* alpha-NiS, transition: Néel: r2SCAN fit to orders, Monte Carlo antiferromagnetic ordering temperature T_N by total-energy mapping 937 K [observed: Néel temperature 263 K (hexagonal)]
* Cr₄NbW₂O₁₄ [P4₂nm], transition: Néel: r2SCAN+U fit to orders, Monte Carlo antiferromagnetic ordering temperature T_N by total-energy mapping 82 K
* Li₂GeIrO₆ [Pnn2], transition: Néel: r2SCAN fit to orders, Monte Carlo antiferromagnetic ordering temperature T_N by total-energy mapping 173 K